* cubic GaAg3 intermetallic (space group Pm-3m): DFT-LDA density of states within about 0.2 eV of the Fermi energy 0.322 states/eV per atom
* hexagonal Ni2SnSb (nickel tin antimonide) (space group P-6m2): HSE06 hybrid DFT density of states within about 0.2 eV of the Fermi energy 0.347 states/eV per atom, ⟨vF⟩ 8.920 10⁵ m/s, polycrystalline shear modulus in the Voigt-Reuss-Hill approximation 51.45 GPa, Young's modulus (Voigt–Reuss–Hill average) 136.2 GPa, second-order elastic constant C11 182.5 GPa, second-order elastic constant C12 109.8 GPa